Simulation summary

ωB97X-D3(BJ) run on gaseous SbMe2Ph, name: dimethyl(phenyl)antimony finished: shortest Sb-C distance (center to ligand) = 2.134 Å, longest Sb-C distance (center to ligand) = 2.140 Å, smallest C-Sb-C angle = 95 degrees, largest C-Sb-C angle = 96 degrees